DFT results

Hf2RhCu3 (P4mm, no. 99); PET-OMat-S (machine-learned potential); minimum optical phonon frequency ω_min at the Γ point (imaginary modes negative): 72.96 cm⁻¹
IrPt2 (C2/m, no. 12); HISS; density of states within about 0.4 eV of the Fermi energy: 0.873 states/eV per atom